First-principles data

Crystal	Functional	Remark	Energy difference between substitutional C and the most stable state of C there [eV]	Energy of C in the interstitial position above its ground-state configuration there [eV]
carbon diffusion along the [-111]-tilt Σ13 (431) symmetric grain boundary in bcc Mo	PBEsol	the same calculation in r2SCAN missed its lab check	1.36	0.00